Computed values

RPBE//r²SCAN+rVV10 predicts that a neutral Bi atom on Si's site in H/Si(001)-(2×1) surface subjected to −3.0% in-plane biaxial strain (2.22 nm² surface cell) (remark: r2SCAN+rVV10 missed its lab check; a state is metallic, and so sensitive to the k-mesh) has a segregation energy from the ninth atomic layer to the second atomic layer, negative if favorable of -0.18 eV, an E_seg from layer 9 to layer 3 between dimer rows, negative if favourable of -0.10 eV, a segregation energy L9 → L3 (under a dimer row), negative if segregation is favoured of 0.04 eV, an energy to move the atom from the ninth to the fourth atomic layer in the trough between dimer rows, negative if favourable of -0.14 eV, an E(layer 4, under a dimer row) − E(layer 9), negative if favorable of 0.16 eV and a segregation energy L9 → L6, negative if segregation is favoured of 0 eV.